crystal, space group, theory, remark, energy of mixing from GaI2 and GaBr2 in the C2/m structure [meV/atom]
GaIBr, C2/m, vdW-DF-cx, doubtful: the cell and its end members may not have kept one structure, 10.61